Computed values

When an F atom (in a molecule with no bond to the surface; bonded to Cl) of intact adsorbed ClF3 on α-cristobalite SiO2(101) slab terminated by 2.4 Me3SiO and 2.4 OH groups per nm² of surface (θ = 0.61 nm⁻²) is calculated with r²SCAN ΔSCF on r²SCAN+rVV10 geometries (remark: not checked against measurements; one of several forms of this termination; at best metastable, as a reacted form is lower; less sure, as electrons probably drifted into a level that the hole pulls down; a charge-transfer final state, so the main line may lie higher), the core-level F 1s binding-energy shift (relative to F bonded to Cl in gaseous ClF3, 1.61 Å from its heavy neighbour) is -2.75 eV and the final-state (screening) part of the F 1s shift (relative to F bonded to Cl in gaseous ClF3, 1.61 Å from its heavy neighbour) is -1.96 eV.